Crystal	Space group	System	Functional	Result	experimental value
tetragonal Ge2Sc3	I4/mcm	-	r2SCAN	enthalpy of formation -0.86 eV per atom	-
triclinic P3Sc2Y2Zr	P-1	-	r2SCAN+rVV10	maximum local magnetic moment 0.66 Bohr magnetons; spontaneous magnetization 0.00 T; abs((N_↑ − N_↓)/(N_↑ + N_↓)) at EF 5 %	-
monoclinic CMnMo	P2/m	-	r2SCAN	maximum local magnetic moment 2.84 Bohr magnetons; spontaneous magnetization 0.00 T; abs((N_↑ − N_↓)/(N_↑ + N_↓)) at EF 0.00 %; energy of the lowest non-ferromagnetic order relative to the ferromagnetic state -87 meV per magnetic atom	-
trigonal Al11Ni12Si	P3	-	r2SCAN	volume per atom 11.9 Å^3/atom	-
Sr2TeO5	C2/c	-	r2SCAN	enthalpy of formation -2.33 eV per atom	-
tetragonal AcBaGe3	I-42d	-	HSE06	volume per atom 30.3 Å^3/atom	-
tetragonal ordered ZnTe0.5Se0.5	P-4m2	gap: G0W0, wavelength: 480, thickness: 500	r2SCAN with independent particles and G0W0's gap, where absorption reaches 1 per μm	photon energy at which the absorption coefficient reaches 1 μm⁻¹ 2.34 eV	-
tetragonal Li6SiTi	P4/mmm	-	r2SCAN	maximum local magnetic moment 0.88 Bohr magnetons; spontaneous magnetization 0.00 T; abs((N_↑ − N_↓)/(N_↑ + N_↓)) at EF 0.00 %; energy of the lowest non-ferromagnetic order relative to the ferromagnetic state -15 meV per magnetic atom	-
Nb12Mn3Ru	Pm-3m	(321) surface	r2SCAN	specific surface energy 2.49 J/m²	-
Ag2O	Fd-3m	-	HSE06	net magnetic moment μ 0.00 μB/atom	-
LuRhO3	Pnma	-	HSE06	calculated smallest direct band-gap energy Eg,dir 2.76 eV; calculated SOC-corrected band gap 2.71 eV	band gap = 2.2 eV (perovskite, approximate), band gap = 2.2 eV (perovskite, approximate value)
tetragonal MnO4V2	I41/amd	-	HSE06	calculated smallest direct band-gap energy Eg,dir 2.86 eV	-
orthorhombic IrRh4Zr	Cmmm	-	r2SCAN	net magnetic moment μ 0.00 μB/atom	-
rock-salt BeO	-	-	HSE06	calculated energy gap 10.30 eV	BeO (P63mc): band gap = 10.4 eV
orthorhombic Hf2LaLiN4	Cmcm	spin polarization neglected	r2SCAN	volume per atom 12.3 Å^3/atom	-
MgScNb2N5	Cm	-	r2SCAN	density 5.07 g/cm³; cohesive energy 6.06 eV per atom	-
orthorhombic Mn2Pt	Cmcm	-	r2SCAN	maximum local magnetic moment 3.93 Bohr magnetons; spontaneous magnetization 0.00 T; abs((N_↑ − N_↓)/(N_↑ + N_↓)) at EF 0.00 %; energy of the lowest non-ferromagnetic order relative to the ferromagnetic state -264 meV per magnetic atom	-
monoclinic Al2CO5	C2/c	-	r2SCAN+rVV10	net magnetic moment μ 0.00 μB/atom	-
tetragonal K3O6V2	I4/mmm	-	r2SCAN+U	net magnetic moment μ 0.00 μB/atom	-
orthorhombic Fe2OSe2	Imm2	-	r2SCAN	maximum local magnetic moment 3.15 Bohr magnetons; spontaneous magnetization 0.00 T; energy of the lowest non-ferromagnetic order relative to the ferromagnetic state -552.2 meV per magnetic atom	-
Sr4Ca4Ti3Ge5O24	P1	(001) surface	r2SCAN	specific surface energy 1.23 J/m²	-
hexagonal AcCrGe3 (11-20)	P63/mmc	-	r2SCAN	specific surface energy 0.90 J/m²	-
tetragonal BiOS2Y	P4/nmm	-	vdW-DF3-opt2	net magnetic moment μ 0.00 μB/atom	-
Sc6CoSb2	P-62m	-	PBEsol	shear modulus G 46 GPa; Young modulus 116 GPa	-
Sr2YbSi3O9	C2/c	-	HSEsol	calculated smallest direct band-gap energy Eg,dir 1.87 eV; density 4.50 g/cm³; energy above the convex hull of competing phases 17 meV/atom	-
monoclinic Co2F6Li	C2	-	r2SCAN+U	volume per atom 10.6 Å^3/atom	-
tetragonal Li6MnO4	P42/nmc	-	HSE06	net magnetic moment μ 0.00 μB/atom	-
orthorhombic SeTa	Pnma	-	r2SCAN+rVV10	volume per atom 18.2 Å^3/atom	-
Pb3S	Pbcm	-	r2SCAN+rVV10	density 9.52 g/cm³; energy above the convex hull of competing phases 25 meV/atom; cohesive energy 3.41 eV per atom; DOS at EF 0.28 per eV per atom	-
orthorhombic AlFeGe2	Cmce	-	r2SCAN	maximum local magnetic moment 1.90 Bohr magnetons; spontaneous magnetization 0.00 T; abs((N_↑ − N_↓)/(N_↑ + N_↓)) at EF 0.00 %; energy of the lowest non-ferromagnetic order relative to the ferromagnetic state -34 meV per magnetic atom	-
Mg3SnP2Se2	Pmmm	-	r2SCAN+rVV10	volume per atom 26.6 Å^3/atom	-
orthorhombic Al2MgN4Si	Pmn21	-	HSE06	volume per atom 10.5 Å^3/atom	-